Crystal	System	Theory	Remark	Charge state with the lowest formation energy at every Fermi level in the InAs gap [e]
indium on the arsenic site near the HfO₂/indium-terminated InAs(001) interface	1.1 Å into the InAs from interface 2, the lower cation-terminated (001) face of InAs against HfO2, at a site bonded to 4 In	DFT-r2SCAN	one site in one model; shallow levels aren't counted; includes a wider rearrangement of the stack	4